Calculations on YRh2PtB in P4/mmm with PET-OMat-S (machine-learned potential) yield an elastic constant C44 of 46.82 GPa, a Poisson's ratio (Hill average) of 0.329, a longitudinal speed of sound in a polycrystal of 4.983 km/s, a transverse speed of sound in a polycrystal of 2.516 km/s and an elastic Debye temperature of 339.4 K.

With PET-MAD-S 1.6 (machine-learned potential), we obtain for CaPtF in R-3m an elastic constant C44 of 15.24 GPa, a Poisson's ratio (Hill average) of 0.412, a longitudinal speed of sound in a polycrystal of 3.995 km/s, a transverse speed of sound in a polycrystal of 1.547 km/s and an elastic Debye temperature of 195.6 K.